Calculated properties

Formula & Symmetry & Theory & Remark & Enthalpy of mixing ΔH$_{mix}$ from the P63mc end members GaN and ScN [meV atom⁻¹] \\
\hline
GaN$_{2}$Sc & Cm, #8 & PET-OMAD-S (machine-learned potential) & doubtful: the cell and its end members may not have kept one structure & 140.1 \\